Computed values

We ran DFT (r2SCAN) on Ba3SrMg4 [P4/mmm] (+1.5% uniaxial strain along [001]) and found that its lattice constant a is 4.342 Å, its lattice constant c is 17.24 Å, its density is 3.049 g/cm³, its mean distance to the nearest neighbour is 3.727 Å, its shortest distance from Ba to its first shell of neighbours is 3.781 Å and its longest distance from Ba to its first shell of neighbours is 4.440 Å.